Simulation summary

Compound; Space group; Theory; Formation energy [eV/atom]
In2GeSe4; C2/m; r²SCAN+rVV10; -0.50